Calculated properties

Crystal & Case & Method & Remark & Result \\
\hline
HF-induced Si–H bond rupture in SiH3-H in aqueous media & 3 further explicit waters, etchant at 1 mol/L, associative path & ωB97M-V/SMD//B3LYP-D4 & this method missed its lab check & Gibbs energy barrier at 25 °C (largest rise from the reactants or any minimum reached first) 83.5 kJ/mol; log10 of the Eyring rate per bond in s⁻¹ (25 °C, 1 mol/L of etchant) -1.8; log10 of the second-order Eyring rate constant per bond in L mol⁻¹ s⁻¹ (25 °C, dilute limit) -1.8 \\
reaction of H3O⁺(aq) with the SiCN model cluster Si(CH3)(OH)2-NHSiH3 that hydrolyzes the Si–N bond & 3 further explicit waters, etchant at 1 mol/L, associative path & ωB97M-V/C-PCM//B3LYP-D4 & this method missed its lab check; ωB97M-V's Si-N barriers are far below those from measured etch rates & Gibbs energy barrier at 25 °C (largest rise from the reactants or any minimum reached first) 38.9 kJ/mol; log10 of the Eyring rate per bond in s⁻¹ (25 °C, 1 mol/L of etchant) 6.0 \\
aqueous oxidation of the Si-Si bond of SiH3-SiH3 (a cluster model of silicon) by H2O2 with H3O⁺ & 3 further explicit waters, etchant at 1 mol/L, its parts already together, one-step oxidation & LC-ωPBE-D3(BJ)/SMD//B3LYP-D4 & this method missed its lab check & Gibbs energy barrier at 25 °C (largest rise from the reactants or any minimum reached first) 154.4 kJ/mol; log10 of the Eyring rate per bond in s⁻¹ (25 °C, 1 mol/L of preassociated etchant) -14.3 \\
Si–N bond cleavage by HF at Si(NH2)2-NH in the Si(NH2)2NH(SiH2NH) ring (silicon nitride cluster model) in aqueous solution & 3 further explicit waters, etchant at 1 mol/L, associative path & ωB97M-V/C-PCM//B3LYP-D4 & this method missed its lab check; probably overstates the barrier, as another protonated group would leave first; ωB97M-V's Si-N barriers are far below those from measured etch rates & Gibbs energy barrier at 25 °C (largest rise from the reactants or any minimum reached first) 21.0 kJ/mol; log10 of the Eyring rate per bond in s⁻¹ (25 °C, 1 mol/L of etchant) 9.1 \\